Calculated properties

| Crystal | Space group | System | Method | Result |
|---|---|---|---|---|
| 3C-SiC | - | In_C center | DFT-HSE06 | minimum In–Si interatomic distance in charge state +1 2.30 angstrom; displacement of In from the lattice site in charge state +1 0.06 angstrom; minimum In–Si interatomic distance in charge state 0 2.28 angstrom; displacement of In from the lattice site in charge state 0 0.06 angstrom; minimum In–Si interatomic distance in charge state -1 2.27 angstrom; displacement of In from the lattice site in charge state -1 0.01 angstrom |
| GeSi3 | P-4m2, #115 | In_Si center, ordered alloy, Wyckoff 2g, site coordination 2 Si + 2 Ge, d_avg = 2.38 Å | DFT-HSE06 | minimum In–Si interatomic distance in charge state 0 2.51 angstrom; displacement of In from the lattice site in charge state 0 0.05 angstrom |